Cu3BeTe4 [I-42m], spin-orbit: if heavy by the bands' velocities (r²SCAN, with PBEsol's spin-orbit correction) → r2SCAN plasma frequency 3.35 eV
Ta3GaAl [Cmmm], spin-orbit: if heavy by the bands' velocities (r²SCAN, with PBEsol's spin-orbit correction) → r2SCAN plasma frequency 3.57 eV
CsCl-type HfRu, spin-orbit: if heavy by the bands' velocities (r²SCAN, with PBEsol's spin-orbit correction) → r2SCAN plasma frequency 4.05 eV
Hf3O2 [R-3c], spin-orbit: if heavy by the bands' velocities (r²SCAN, with PBEsol's spin-orbit correction) → r2SCAN plasma frequency 1.87 eV
Sc3HgO [Pm-3m], spin-orbit: if heavy by the bands' velocities (r²SCAN, with PBEsol's spin-orbit correction) → r2SCAN plasma frequency 2.94 eV
TaVC [P3m1], spin-orbit: if heavy by the bands' velocities (r²SCAN, with PBEsol's spin-orbit correction) → r2SCAN plasma frequency 2.62 eV
Ir5Sn6Bi [I4mm] by r²SCAN → r2SCAN plasma frequency 1.60 eV, r2SCAN square-wire resistivity ρ (w = 8 nm, T = 300 K) 166.2 micro-ohm cm, Ziman resistivity ρe-ph at T = 77 K (r²SCAN) 12.61 micro-ohm cm, Drude relaxation time at 300 K (r2SCAN) 29.1 fs, r2SCAN phonon-limited TCR at 300 K 0.349 % per K, electrical resistivity anisotropy ratio (max/min) 1.54
V5W5Si6 [Cm] by r²SCAN → r2SCAN plasma frequency 2.31 eV, r2SCAN square-wire resistivity ρ (w = 8 nm, T = 300 K) 142.5 micro-ohm cm, Ziman resistivity ρe-ph at T = 77 K (r²SCAN) 17.07 micro-ohm cm, Drude relaxation time at 300 K (r2SCAN) 6.7 fs, phonon-limited temperature coefficient of resistivity α (300 K) 0.381 % per K, maximum-to-minimum directional resistivity ratio from the r²SCAN functional 1.24
SmNiP [P63/mmc] by r²SCAN → r2SCAN plasma frequency 3.29 eV, r2SCAN square-wire resistivity ρ (w = 8 nm, T = 300 K) 49.1 micro-ohm cm, Ziman resistivity ρe-ph at T = 77 K (r²SCAN) 5.92 micro-ohm cm, Drude relaxation time at 300 K (r2SCAN) 11.1 fs, phonon-limited temperature coefficient of resistivity α (300 K) 0.372 % per K, maximum-to-minimum directional resistivity ratio from the r²SCAN functional 2.13
Dy2PbN [P63/mmc] by r²SCAN → r2SCAN plasma frequency 3.94 eV, r2SCAN square-wire resistivity ρ (w = 8 nm, T = 300 K) 33.4 micro-ohm cm, Ziman resistivity ρe-ph at T = 77 K (r²SCAN) 4.56 micro-ohm cm, Drude relaxation time at 300 K (r2SCAN) 12.0 fs, r2SCAN phonon-limited TCR at 300 K 0.368 % per K, maximum-to-minimum directional resistivity ratio from the r²SCAN functional 5.97
AlZr6N4 [Cmcm] by r²SCAN → r2SCAN plasma frequency 3.02 eV, r2SCAN square-wire resistivity ρ (w = 8 nm, T = 300 K) 47.3 micro-ohm cm, phonon contribution to the electrical resistivity at 77 K (Ziman formula) 7.02 micro-ohm cm, Drude relaxation time at 300 K (r2SCAN) 8.0 fs, r2SCAN phonon-limited TCR at 300 K 0.415 % per K, maximum-to-minimum directional resistivity ratio from the r²SCAN functional 3.28
YTh2H6 [I4/mmm], spin-orbit: if heavy by the bands' velocities (r²SCAN, with PBEsol's spin-orbit correction) → r2SCAN plasma frequency 3.36 eV
HfZrAl5Si [Pmm2], spin-orbit: if heavy by the bands' velocities (r²SCAN, with PBEsol's spin-orbit correction) → r2SCAN plasma frequency 3.50 eV
Zr4B2BiS [P-6m2], spin-orbit: if heavy by the bands' velocities (r²SCAN, with PBEsol's spin-orbit correction) → r2SCAN plasma frequency 3.10 eV
Hf3C2O [C2/m] by r²SCAN → r2SCAN plasma frequency 4.60 eV, r2SCAN square-wire resistivity ρ (w = 8 nm, T = 300 K) 28.0 micro-ohm cm, Ziman resistivity ρe-ph at T = 77 K (r²SCAN) 2.52 micro-ohm cm, Drude relaxation time at 300 K (r2SCAN) 9.5 fs, phonon-limited temperature coefficient of resistivity α (300 K) 0.438 % per K, maximum-to-minimum directional resistivity ratio from the r²SCAN functional 2.01
HfZrB4 [P6/mmm], spin-orbit: if heavy by the bands' velocities (r²SCAN, with PBEsol's spin-orbit correction) → r2SCAN plasma frequency 4.52 eV
Ac4InTe3 [Pm-3m] by the bands' velocities (r²SCAN, with PBEsol's spin-orbit correction) → r2SCAN plasma frequency 2.66 eV
TbNiC2 [Amm2] by r²SCAN → r2SCAN plasma frequency 3.20 eV, r2SCAN square-wire resistivity ρ (w = 8 nm, T = 300 K) 47.2 micro-ohm cm, Ziman resistivity ρe-ph at T = 77 K (r²SCAN) 9.18 micro-ohm cm, Drude relaxation time at 300 K (r2SCAN) 7.1 fs, r2SCAN phonon-limited TCR at 300 K 0.404 % per K, electrical resistivity anisotropy ratio (max/min) 3.69
Pd2AgHg [P4/mmm] by the bands' velocities (r²SCAN, with PBEsol's spin-orbit correction) → r2SCAN plasma frequency 6.00 eV
HfZr5N4 [C2/m] by the bands' velocities (r²SCAN, with PBEsol's spin-orbit correction) → r2SCAN plasma frequency 3.38 eV
Hf2PbB [P63/mmc], spin-orbit: if heavy by the bands' velocities (r²SCAN, with PBEsol's spin-orbit correction) → r2SCAN plasma frequency 4.03 eV
Tm2RuIr3 [P63/mmc] by r²SCAN → r2SCAN plasma frequency 3.71 eV, r2SCAN square-wire resistivity ρ (w = 8 nm, T = 300 K) 35.7 micro-ohm cm, Ziman resistivity ρe-ph at T = 77 K (r²SCAN) 7.66 micro-ohm cm, Drude transport lifetime τtr at T = 300 K 8.2 fs, r2SCAN phonon-limited TCR at 300 K 0.354 % per K, maximum-to-minimum directional resistivity ratio from the r²SCAN functional 2.02
ScTi2B4C [P63/mmc] by r²SCAN → r2SCAN plasma frequency 4.16 eV, r2SCAN square-wire resistivity ρ (w = 8 nm, T = 300 K) 27.0 micro-ohm cm, Ziman resistivity ρe-ph at T = 77 K (r²SCAN) 0.25 micro-ohm cm, Drude transport lifetime τtr at T = 300 K 26.6 fs, r2SCAN phonon-limited TCR at 300 K 0.560 % per K, maximum-to-minimum directional resistivity ratio from the r²SCAN functional 1.14
Dy2Ni2Sn [P4/mbm] by r²SCAN → r2SCAN plasma frequency 4.13 eV, r2SCAN square-wire resistivity ρ (w = 8 nm, T = 300 K) 23.4 micro-ohm cm, Ziman resistivity ρe-ph at T = 77 K (r²SCAN) 5.44 micro-ohm cm, Drude transport lifetime τtr at T = 300 K 10.4 fs, r2SCAN phonon-limited TCR at 300 K 0.347 % per K, maximum-to-minimum directional resistivity ratio from the r²SCAN functional 2.09